Calculated properties

When sulfur impurity at the CSL Σ9 (114)[1-10] symmetric tilt boundary in fcc iridium (on an Ir site at a distance of 0.7 Å from the grain boundary plane, 1 solute atom per 1.25 nm² of boundary) is calculated with r2SCAN meta-GGA (remark: this method missed its lab check), the segregation energy from substitutional solution in bulk iridium (negative when the solute is bound) is -1.54 eV.